Simulation summary

| crystal | symmetry | functional | ΔEf [eV/atom] | expt. |
|---|---|---|---|---|
| NiEr2Sb2 | R3m, No. 160 | r²SCAN | -1.12 | - |
| Al4Re3W | P4mm, No. 99 | r²SCAN | -0.33 | - |
| MgCs2I2Br2 | I4/mmm, No. 139 | r2SCAN+rVV10 | -1.77 | - |
| YRh2Ga2 | I4/mmm | r²SCAN | -0.88 | - |
| layered RhLiO2 | - | r²SCAN | -1.43 | - |
| FeMnKS3 | C2221, No. 20 | r²SCAN | -1.02 | - |
| Cr3TeBr4Cl3 | P3m1 | r2SCAN+rVV10 | -1.16 | - |
| manganese(II) oxide | P-6m2, No. 187 | r2SCAN+U | -1.90 | MnO (cubic, Fm-3m): formation enthalpy = -2 eV/atom (298 K) |
| Ni5Co12Y2 | Cm, No. 8 | GGA-PBEsol | -0.13 | - |
| SnEuF6 | Fm-3m, No. 225 | r²SCAN | -3.26 | - |
| Sn2MnTe3 | P4/nmm, No. 129 | r2SCAN+rVV10 | -0.35 | - |
| NbKrIBr4 | P-1 | r2SCAN+rVV10 | -0.79 | - |